Simulation summary

When a neutral Nb vacancy in Ta2NbC3 (P-3m1) (24-atom cell) is calculated with DFT (r2SCAN), the density of states within about 0.4 eV of the Fermi level is 0.264 states/eV per atom.

When Cr$_{4}$GaAlC$_{2}$ (P$\bar{6}$m2) is calculated with LAK, the density of states within about 0.4 eV of the Fermi level is 0.680 states/eV per atom.

When a neutral Zr antisite on the Hf site in HfZr$_{3}$Nb$_{2}$N$_{6}$ (P$\bar{6}$m2) (48 atoms/cell) is calculated with DFT (r2SCAN), the density of states within about 0.4 eV of the Fermi level is 0.342 states/eV per atom.

When a neutral missing Ge atom (site 4 of 4) in SnSi$_{4}$CGe$_{4}$ (Cm) (30 atoms/cell) is calculated with DFT (PBEsol), the density of states within about 0.4 eV of the Fermi level is 0.267 states/eV per atom.

We ran PBE+D3(BJ) on Sc substituting for Ta in 1T-TaS2 (P-3m1) (25% Sc) and found that its density of states within about 0.4 eV of the Fermi level is 0.314 states/eV per atom.

When an In-for-Mo substitution (site 2 of 2) in Mo$_{3}$CrN$_{4}$ (P$\bar{6}$m2) (substituted fraction x = 1/12) is calculated with DFT (r2SCAN) (remark: doubtful), the density of states within about 0.4 eV of the Fermi level is 0.484 states/eV per atom.

We ran LAK on a neutral missing Pt atom in fluorite-type platinum dialuminide (Fm$\bar{3}$m) (48 atoms/cell) (remark: doubtful) and found that its density of states within about 0.4 eV of the Fermi level is 0.358 states/eV per atom.

When a P-for-Se substitution (next to 3 Pt) in SnPtSe$_{4}$ (P$\bar{3}$m1) (doped with 25% phosphorus) is calculated with optB88-vdW, the density of states within about 0.4 eV of the Fermi level is 0.323 states/eV per atom.

We ran DFT (r2SCAN) on a Cu-for-Co substitution (6-fold site) in Co$_{2}$PdNiGe$_{4}$ (Pm) (doped with 25% copper) and found that its density of states within about 0.4 eV of the Fermi level is 0.337 states/eV per atom.

We ran DFT (r2SCAN) on Zn substituting for Au in purple plague (AuAl2) (Fm-3m) (1 in 16) (remark: doubtful) and found that its density of states within about 0.4 eV of the Fermi level is 0.309 states/eV per atom.

We ran DFT (r2SCAN) on F substituting for O (next to 2 Hf and 1 Nb) in TiHf2NbO8 (C2/m) (3.12% F) (remark: doubtful) and found that its density of states within about 0.4 eV of the Fermi level is 0.388 states/eV per atom.

We ran AM05 on a P-for-C substitution in PbGeCSi (R3m) (doped with 14.3% phosphorus) and found that its density of states within about 0.4 eV of the Fermi level is 0.144 states/eV per atom.

When a two-dimensional structure of TaSnSe$_{4}$ is calculated with DFT (PBEsol), the density of states within about 0.4 eV of the Fermi level is 0.342 states/eV per atom.

We ran DFT (r2SCAN) on a Zn-for-Cd substitution in cadmium tin arsenide (R$\bar{3}$m) (substituted fraction x = 1/7) and found that its density of states within about 0.4 eV of the Fermi level is 0.473 states/eV per atom.

We ran DFT (PBEsol) on Nb substituting for Ta in Ti2TaAl5 (P4/mmm) (1 in 4) and found that its density of states within about 0.4 eV of the Fermi level is 0.515 states/eV per atom.

When diiron silicide (I4/mmm) is calculated with r2SCAN+rVV10, the density of states within about 0.4 eV of the Fermi level is 0.690 states/eV per atom, the spin polarisation near the Fermi level is -24.64 % and the largest spin moment on one atom is 1.784 μB.